Calculated properties

Compound	Symmetry	System	Method	Longitudinal modulus used as AMSET input [GPa]
MgGa2Te4	I-4	-	strained cells' stresses (r2SCAN+rVV10)	55
monoclinic Cu2Al2Te3Se	No. 5	-	strained cells' stresses (r2SCAN+rVV10)	99
tetragonal BeAl2S4	No. 121	-	strained cells' stresses (r2SCAN)	114
trigonal Bi2Mg4O9	No. 165	-	strained cells' stresses (r2SCAN)	243
monoclinic Lu2UO6	No. 13	temperature: 900, bands: hse06, carriers: electrons, doping: 19	strained cells' stresses (r2SCAN)	265
tetragonal BeZnSi2P4	No. 82	-	strained cells' stresses (r2SCAN)	186
Ga2Te2Se	Cc	-	strained cells' stresses (r2SCAN+rVV10)	56
Mg2HgS3	Cmc21	temperature: 600, bands: hse06, carriers: electrons, doping: 19	strained cells' stresses (r2SCAN+rVV10)	84
monoclinic Na3InO3	No. 14	temperature: 900, bands: hse06, carriers: electrons, doping: 19	strained cells' stresses (r2SCAN)	84
chalcopyrite CuBSe2	-	-	strained cells' stresses (r2SCAN)	170
hexagonal Zn2InGaO5	No. 194	-	strained cells' stresses (r2SCAN)	248
monoclinic Ag2Ga2Se3S	No. 5	-	strained cells' stresses (r2SCAN)	76